DFT results

CrFrF<sub>6</sub> in C2/m by r2SCAN+U shifted to the HSE06 gap => refractive index along the b axis at 589 nm 1.67, refractive index (589 nm, 6° from c) 1.68, 589 nm index of refraction with vibration direction approximately normal to (100) 1.71
Bi<sub>2</sub>Sc<sub>2</sub>Ca<sub>2</sub>As in I4/mmm by r2SCAN+rVV10 => real dielectric function ε<sub>1</sub>(633 nm) 8.5, imaginary part of the relative permittivity at 633 nm 11